DFT results

At the DFT (PBEsol) level, the (110) surface of LuNbO4 [C2/m] (11.3 Å film) shows a surface formation energy of 0.64 J/m2. According to DFT (PBEsol), the (010) surface of Ga3PAs2 [Cc] (17.8 Å film) has a surface formation energy of 0.79 J/m2. At the DFT (r2SCAN) level, the (010) surface of TaAs2 [C2/m] (5.1 Å film) shows a surface formation energy of 1.84 J/m2. According to WC, orthorhombic YAsSe (010) [Pnma] (film 7.7 angstroms in thickness) (remark: doubtful: it includes the strain energy of another functional's geometry) has a surface formation energy of 0.98 J/m2. At the PET-MAD-S 1.6 (machine-learned potential) level, the (110) surface of Ti4Nb4Rh [I4/mmm] (13.6 Å film) shows a surface formation energy of 2.25 J/m2. According to DFT (r2SCAN), tetragonal MoRh₄ (110) [I4/m] (film 4.3 angstroms in thickness) has a surface formation energy of 2.83 J/m2. According to r²SCAN+D3(BJ)-ATM, hexagonal MgScGa (101̄0) [P6̄2m] (film 6.0 angstroms in thickness) has a surface formation energy of 1.62 J/m2. According to hybrid DFT (HSE06), orthorhombic In₄GaTe₄Se (100) [Imm2] (film 6.4 angstroms in thickness) (remark: doubtful: it includes the strain energy of another functional's geometry) has a surface formation energy of 0.31 J/m2. According to SCAN+rVV10, rhombohedral Mg₂Cd₃S₃Te₂ (112̄0) [R3m] (film 4.3 angstroms in thickness) (remark: doubtful: it includes the strain energy of another functional's geometry) has a surface formation energy of 0.37 J/m2. At the DFT (PBEsol) level, orthorhombic Sc₆MnGa₅ (001) [Immm] (film 13.9 angstroms in thickness) shows a surface formation energy of 1.38 J/m2. According to hybrid DFT (HSE06), the (110) surface of TaRu3Al2 [P4/mmm] (6.5 Å film) (remark: doubtful: it includes the strain energy of another functional's geometry) has a surface formation energy of 2.81 J/m2. At the WC level, tetragonal Ru₂RhPt (110) [P4mm] (film 3.8 angstroms in thickness) (remark: doubtful: it includes the strain energy of another functional's geometry) shows a surface formation energy of 3.01 J/m2.